Computed values

r2SCAN predicts that Pb2ZrTcO6 (P21/c) has a largest site-resolved magnetic moment of 1.66 μB, a magnetisation μ0M of 0.00 T and an energy of the lowest non-ferromagnetic order relative to the ferromagnetic state of -50 meV per magnetic atom. r2SCAN gives Mn2GeTe (#46) a largest site-resolved magnetic moment of 4.16 μB, a magnetisation μ0M of 0.00 T and an abs((N_↑ − N_↓)/(N_↑ + N_↓)) at EF of 0.00 %. r2SCAN predicts that CoCrO3 (#161) has a largest site-resolved magnetic moment of 2.35 μB, a magnetisation μ0M of 0.77 T and an energy of the lowest non-ferromagnetic order relative to the ferromagnetic state of 17 meV per magnetic atom. r2SCAN gives Ba5O(PO4)3 (#176) a largest site-resolved magnetic moment of 0.90 μB, a magnetisation μ0M of 0.00 T and an energy of the lowest non-ferromagnetic order relative to the ferromagnetic state of -3 meV per magnetic atom.